{"compound": "hydroxylated m-ZrO2(-111) at a bridging OH coverage of 4.5 nm⁻²", "system": "I atom (bonded to Hf; one of 2 alike) of intact adsorbed HfI4, coverage 0.75 per nm²", "method": "PBEsol ΔSCF on r2SCAN+rVV10 geometries", "remark": "not checked against measurements; a bond of the surface opens", "core-level I 3d5/2 binding-energy shift (relative to I bonded to Hf in gaseous HfI4) [eV]": -2.87}